1. free-standing (1̄01) slab of monoclinic (P21/c) ZrO₂ with 7 cation layers, bare: r²SCAN+rVV10 (remark: not checked against measurements; the k-mesh can miss a band edge) ionisation energy (mean of both faces) 6.74 eV, electron affinity (mean of both faces) 2.35 eV, calculated band gap (counting any surface states) 4.39 eV
2. gas-phase reaction Al(CH3CH(CH3)O)(CH3)2 → Al(CH3CH(CH3)O)(CH3) + CH3: a collision-limit estimate on CCSD(T)//PBE0-D3(BJ) with Lindemann falloff (remark: not checked against measurements) log10 of an upper bound on the rate constant in s⁻¹ (300 °C, in 100 Pa of N2) -13.4